First-principles data

We ran rev-vdW-DF2//r2SCAN+rVV10 on the reaction O-GaEt2* + O3 → O-GaEt(CH2CH2-OOOH)* (oxidant's insertion; following O-H* + GaEt3 → O-GaEt2* + C2H6; the grafted Ga is bonded to one O and one OH of the surface) on α-cristobalite SiO2(101) terminated by 4.9 non-geminal single silanol groups per nm² (cell cross-section 1.63 nm² parallel to the surface) (remark: not checked against measurements; an electron probably moves on adsorption; the surface has already gained unpaired spins) and found that its adsorption energy before reaction (negative if bound) is -0.82 eV. We ran RPBE//r2SCAN+rVV10 on the etch step (*Si)GeHCl2 + H(g) → *Si• + GeH2Cl2(g) (H• breaking the last Ge-Si back bond, from the Ge side) on slab of Si(111) whose top-layer atoms are each capped with one H (computational cell spanning 1.15 nm² in the surface plane) (remark: not checked against measurements) and found that its adsorption energy before reaction (negative if bound) is 0.05 eV and its reaction energy (from the separated reactants to the separated products) is -1.25 eV. When the reaction GeCl4(g) → GeCl3* + Cl* (dissociative adsorption) at the two atoms of one dimer (bare Ge and bare Ge) on chlorine-passivated (2×1) reconstruction of the germanium (001) surface, outside the reaction site (cell cross-section 2.56 nm² parallel to the surface) is calculated with rev-vdW-DF2//r2SCAN+rVV10 (remark: not checked against measurements), the adsorption energy before reaction (negative if bound) is -0.61 eV and the reaction energy (from the separated reactants to the product) is -1.48 eV. We ran r2SCAN+rVV10 on the etch step (*N)TiF3 + HCl(g) → *NH + TiClF3(g) (HCl breaking the last Ti-N back bond; once the site has reacted with 2 HF; Ti in place of the reacting Si atom; the site also has a dative bond to *NH; the site also has a dative bond to *NH2) on β-phase Si3N4 (0001) surface functionalized with NH2 at 6.0 groups/nm² and NH at 6.0 groups/nm² (computational cell spanning 1.50 nm² in the surface plane) (remark: not checked against measurements; a proton is already shared or passed in the adsorbed state; the reference surface relaxed to a lower form) and found that its adsorption energy before reaction (negative if bound) is -1.22 eV.